formula  symmetry  theory  DOS within ~0.4 eV of EF [states/eV per atom]
Sc2TeSe  P3m1  LDA  0.592